DFT results

According to LDA, AgCu9 [P4/mmm, tetragonal] has an electronic density of states near the Fermi level (within about 0.2 eV) of 0.289 states/eV per atom.

At the r²SCAN+rVV10 level, As substituting for Se (site 3 of 3) in Mg4Zn4S5Se3 [P3m1] (1 in 9) shows a net spin magnetization integrated over the cell of 1 μB and a largest atomic spin magnetic moment of 0.398 μB.